| compound | symmetry | system | functional | remark | result |
|---|---|---|---|---|---|
| Si2N2O | Cmc21 | N on O's site, net spin 2 μB at charge +1 and 1 μB at charge 0, in a metastable form at charge 0 | HISS | such values missed their lab check | vertical emission energy if radiative (electron capture at charge +1) 5.47 eV; vertical photoionization energy (hole release from charge +1) 1.96 eV |
| Al7BN8 | Cm | Re_Al center, an ordered alloy, on the 4b site with 4 N neighbours at a mean 1.90 Å | DD-RSH-CAM | spin-orbit coupling matters here, and is left out; less sure for a partly filled d or f shell; the carriers may be the host's own; a charge may not be stable | transition level above valence band (-2/-3) 5.48 eV; transition level below conduction band (-2/-3) 0.41 eV |
| single Al adatom at a B-type step on Al(111) with Ag in every other edge site | - | - | r2SCAN+rVV10 | this method missed its lab check on barriers; the adatom is metastable, as it's lower once it enters or rearranges the surface; the added element's arrangement is assumed | hopping barrier on the upper terrace 0.010 eV; hopping barrier along the step's foot 0.380 eV; barrier for descending the step by a hop, from its upper edge 0.309 eV; Ehrlich-Schwoebel barrier by a hop (descent saddle less terrace saddle) 0.464 eV; barrier for descending the step by exchange, from its upper edge 0.130 eV; Ehrlich-Schwoebel barrier by exchange (descent saddle less terrace saddle) 0.284 eV |
| rutile SnO2 | P42/mnm | S_O center, net spin 1 μB at charge +1 and 0 μB at charge 0 | HISS + one-dimensional multiphonon theory with HSE06 coupling | one charge is never the lowest (negative U); other routes probably dominate; depends on where the coupling is taken; such values missed their lab check badly, and real capture can be far faster | direct multiphonon capture cross-section at 300 K (electron capture at charge +1) 3.3e-24 cm² |